DFT results

formula  case  method  remark  result
perovskite GdScO3  stress-free, space group Pnma, pseudocubic axes a ≤ b ≤ c  r2SCAN+rVV10  not checked against measurements  average cation–anion–cation bond angle between linked octahedra 141.2 deg; maximum angular distortion of the unit cell from 90° 2.9 deg
4H-carborundum  aluminum atom occupying a silicon lattice site, 4H phase, 1×10²⁰ cm⁻³ defects on Si h sites, charge state -1, without free-carrier scattering, orientationally averaged  r2SCAN + T-matrix and Boltzmann transport  this method missed its lab check on dopants that give free carriers; the defect's scattering is probably a little low  k_L (T = 200 K) 807 W/(m·K); k_L (T = 400 K) 249 W/(m·K); k_L (T = 600 K) 147 W/(m·K)
the reaction Ni(CH3CH(CH2)CH3)(tmeda)Cl* + H* → Ni(tmeda)Cl* + CH3CH(CH3)CH3* on Al/Ni-terminated NiAl(110)  tmeda: tetramethylethylenediamine  harmonic transition-state theory on r2SCAN+rVV10//rev-vdW-DF2  the same calculation in rev-vdW-DF2 missed its lab check on barriers; further bonds break past the saddle  lg(k_f/s⁻¹) at 200 °C, site-normalised, unit coverages 5.6; lg(k_f/s⁻¹) at 300 °C, site-normalised, unit coverages 7.0; lg(k_f/s⁻¹) at 400 °C, site-normalised, unit coverages 8.0; log10 of the reverse rate constant in s⁻¹ at 300 °C, per site at unit coverages -6.0
hydroxylated monoclinic HfO2(-111), with 2.3 terminal OH and 2.3 bridging OH per nm²  C atom (in C8H11O2Si; bonded to 3 H and O; one of 2 alike) of the adsorbed product of the step O-H* + SiPh(OMe)3 → O-SiPh(OMe)2* + MeOH, coverage 0.76 per nm²  PBEsol ΔSCF on r2SCAN+rVV10 geometries  its lab check passed, but had no case like this; the product may have lower forms  carbon 1s ionisation energy referred to the adsorbate-free surface's vacuum level after calibration against a single measured line 290.91 eV
Y + I system (two neutral atoms in free space)  lowest-energy state found, with respect to the isolated atoms  scalar-relativistic CCSD(T)  not checked against measurements; less sure, as one determinant describes the pair poorly  interaction energy at a separation of 1.3 Å 87.92 eV; interaction energy at a separation of 1.4 Å 61.77 eV
amorphous In-Ga-Zn oxide (In:Ga:Zn = 5:1:3)  In atom (bonded to 5 O at 2.07 to 2.20 Å), defect-free, quenched sample 3  r2SCAN  such values missed their lab check, which had only other elements; a learned potential made the glass  ¹¹⁵In quadrupolar coupling constant C_Q -215 MHz; quadrupolar asymmetry parameter η_Q 0.68
(111) surface of silicon with every outermost atom terminated by a single hydrogen atom  etch step (*Si)SiHCl2 → *SiH + SiCl2(g) (SiCl2 leaving), 1.15 nm² surface cell  r2SCAN+rVV10  -  zero-point correction to the activation barrier -0.07 eV; zero-point correction to the reaction energy (to the separated products) -0.07 eV
monoclinic (P21/c) HfO2 with Y on 12.5% of the cation sites and compensating vacancies on 3.12% of the O sites, with the dopants filling adjacent cation planes in turn, normal to the polar phase's a axis  fully relaxed Hf28Y4O62 supercell  PBEsol  not checked against measurements  energy difference from the polar Pca2_1 phase, E − E(Pca2_1) -38.6 meV per formula unit
dehydrated amorphous SiO2 with strained, exposed Si sites and 1.4 free OH/nm²  surface Si atom (bonded to 4 O, and to C of the adsorbate; 1.4 Å below the adsorbate-free surface's top heavy atom) beside intact adsorbed (2,4-dimethylpentadienyl)(ethylcyclopentadienyl)ruthenium, surface concentration Γ = 0.69 nm⁻²  r2SCAN ΔSCF on r2SCAN+rVV10 geometries  its lab check passed, but had no case like this; one small patch, and a learned potential made the glass; the surface is metastable, as it has a lower form  silicon 2p3/2 ionisation energy referred to the adsorbate-free surface's vacuum level after calibration against a single measured line 108.38 eV; Si 2p3/2 core-level shift with respect to the substrate line -0.43 eV; Si 2p3/2 initial-state shift vs. the substrate line 0.30 eV; relaxation contribution to the Si 2p3/2 chemical shift with respect to the substrate peak -0.73 eV
single P dopant replacing a host atom 3.7 Å under the Rh(100) surface  -  rev-vdW-DF2  this method missed its lab check on pure metals  substitutional incorporation energy (P source: gaseous PH3 minus 3/2 H2, Rh sink: crystalline Rh) -0.37 eV
(0001) face of ruthenium with 25% of its hcp hollows filled by oxygen in a 2×2 superstructure  C atom (bonded to 3 H and C; one of 2 alike) of intact adsorbed tricarbonyl(2,3-dimethylbutadiene)ruthenium, surface concentration Γ = 0.99 nm⁻²  PBEsol ΔSCF on r2SCAN+rVV10 geometries  its lab check passed, but had no case like this; at best metastable, as a reacted form is lower; the hole is probably overscreened in this small cell  C 1s BE (vs. E_F, one-point calibration to experiment) 284.94 eV
HfF4* on diamond(100)-2×1 with singly H-terminated dimer atoms  0.99 intact molecules per nm²  r2SCAN+rVV10  not checked against measurements  E_ads (negative for stable adsorption) -0.36 eV
the reaction RhCl(PF3)* → RhCl* + PF3* on Si-terminated MnP-type RhSi(011) (axes b < a < c)  -  harmonic transition-state theory on RPBE//rev-vdW-DF2  a much lower path may exist  log10(k_f/s⁻¹) at 200 °C -2.5; log10(k_f/s⁻¹) at 300 °C 0.1; log10(k_f/s⁻¹) at 400 °C 1.9; log10 of the reverse rate constant in s⁻¹ at 300 °C, per site at unit coverages 4.2
Si40O70 model of amorphous SiOₓ with x = 1.75  reaction Si-O + H2O → Si-OH + H-O of one molecule with one Si-O bond, at one 1.64 Å bond picked for a low transition state and for a low product, with the attacked Si bonded to 3 O and 1 Si, and the leaving O to 2 Si at an angle of 139° to the bond  transition-state theory on r2SCAN+rVV10  not checked against measurements; the glass is a bond-switching model; no tunnelling or back reaction  lg A at 900 °C (prefactor A in s⁻¹, incl. ZPVE contribution) 11.5
five-coordinate site of ScF3(100)  ligand transfer F* + BCl3 → Cl* + BFCl2, which hands Cl to a top Sc atom (originally bonded to 5 F), 1.62 nm² surface cell  r2SCAN+rVV10  -  Bader charge on the reacting Sc atom in the transition state 2.26 e; Bader charge on the reacting F atom in the transition state -0.86 e; Bader charge on the reacting B atom in the transition state 2.20 e; Bader charge on the reacting Cl atom in the transition state -0.67 e
non-resonant production of the Ni⁺/O⁻ ion pair by electron impact on gaseous NiO  -  CCSD(T)//ωB97X-D3(BJ)  not checked against measurements; some of this molecule's thresholds have a large triples correction  thermochemical threshold at 0 K 10.27 eV